First-principles data

a shorted FeCAP made of (001)-oriented Pca21 Hf0.5Zr0.5O2 and (111)-oriented, titanium-terminated TiN electrodes (8 cation planes thick, ordered alloy, rock-salt TiN strained to fit the film, abrupt single-domain model, polarization counted from cubic fluorite, with 1 O added for each outermost cation at its top interface, polarized toward the top interface) was studied in r2SCAN+rVV10 (remark: not checked against measurements; the reference film became distorted at an interface; includes any change in the interface's reconstruction), where its energy relative to the stoichiometric interface (O2 reference at 0 K, uncorrected) equals -5.39 eV per O added.

Within r2SCAN+rVV10, a shorted capacitor of polar (Pca21) Hf0.5Zr0.5O2 (001) between Mo(110) electrodes (8 cation planes thick, ordered alloy, bcc Mo strained to fit the film, abrupt single-domain model, polarization counted from cubic fluorite, with 1 O added for each outermost cation at its top interface, polarized away from the top interface) (remark: not checked against measurements; includes any change in the interface's reconstruction) is found to have an energy relative to the stoichiometric interface (O2 reference at 0 K, uncorrected) of -4.04 eV per O added.

Within PBEsol with a finer k-mesh on r2SCAN+rVV10 geometries, a polar Pca2_1 Hf0.5Zr0.5O2(111) slab between the (0001) faces of two ruthenium electrodes shorted together (cation-ordered monodomain film of 6 cation layers, hcp Ru strained to the film lattice, sharp interfaces, P relative to cubic fluorite, top interface with 1/4 excess O per terminal cation, P toward the top electrode) (remark: not checked against measurements; includes any change in the interface's reconstruction) is found to have an energy relative to the stoichiometric interface (O2 reference at 0 K, uncorrected) of -3.14 eV per O added.

a shorted capacitor of polar (Pca21) Hf0.5Zr0.5O2 (001) between W(110) electrodes (8 cation planes thick, ordered alloy, bcc W strained to fit the film, abrupt single-domain model, polarization counted from cubic fluorite, with 1/2 O added for each outermost cation at its top interface, polarized away from the top interface) was studied in RPBE on r2SCAN+rVV10 geometries (remark: not checked against measurements; includes any change in the interface's reconstruction), where its energy relative to the stoichiometric interface (O2 reference at 0 K, uncorrected) equals -3.44 eV per O added.